Crystal & System & Functional & Remark & Solution energy per gallium atom from β-Ga2O3, releasing monoclinic ZrO2 [eV per Ga] & Vacuum-level offset of the doped film minus that of the undoped film (dopant-side face relative to the opposite face) [eV] \\
\hline
slab model of the orthorhombic Pca21 ZrO2 (100) surface (free-standing, 6 cation layers) & polar axis: c, supercell: 1×2 (51 Å²), surfaces: bare, defects per supercell: 2 Ga_Zr + 1 V_O, dopant position: second cation layer & PBEsol on r2SCAN+rVV10 geometries & not checked against measurements; includes the doped film's leaving its phase & 0.260 & -0.02 \\